r2SCAN gives CaReO4Cl·2H2O in Cmcm a mean Bader basin volume (Ca) of 12.0 Å³, a mean Bader basin volume (Re) of 11.6 Å³, a mean Bader basin volume (O) of 16.9 Å³, a mean Bader basin volume (H) of 2.0 Å³ and a mean Bader basin volume (Cl) of 33.2 Å³.